Calculated properties

Within transition-state theory on r²SCAN+rVV10 (no better than guessing on published processes), the initial uptake of HfI4 after the inhibitor (dimethylamino)trimethylsilane (100 Pa; a layer with a one-molecule gap in each cell wherever it stays) on pristine Ru(0001) compared to a-HfO2 with a surface OH density of 6.7 per nm² (precursor partial pressure 10 Pa) (remark: this method missed its lab check on sticking probabilities; first steps on ideal surfaces, not a film's selectivity; one patch of a glass that a learned potential made; this approach missed its lab check on selectivity; uptake on HfO2 is rough; uptake on Ru(0001) may be too high) is found to have a log10 of the uptake rate on Ru(0001) over that on HfO2 (150 °C) of 0.7 and a log10 of the uptake rate on Ru(0001) over that on HfO2 (250 °C) of 1.6.